Computed values

compound & symmetry & method & volume-specific absorption cross-section σ$_{abs}$/V of a small sphere in H₂O (400–700 nm) [μm²/μm³] & volume-specific absorption cross-section σ$_{abs}$/V of a small sphere in H₂O (700–1350 nm) [μm²/μm³] \\
\hline
CuRh$_{5}$Y$_{6}$ & Cmmm, orthorhombic & DFT-r2SCAN & 24 & 6.2 \\
MnRu$_{2}$Sn & Fm$\bar{3}$m, cubic & DFT-r2SCAN & 11 & 4.9 \\
Ca$_{2}$Ga$_{2}$LaPd$_{4}$ & C2/m, monoclinic & DFT-r2SCAN & 26 & 5.8 \\
In$_{2}$NNi$_{4}$ & I4/mmm, tetragonal & DFT-r2SCAN & 16 & 6.8 \\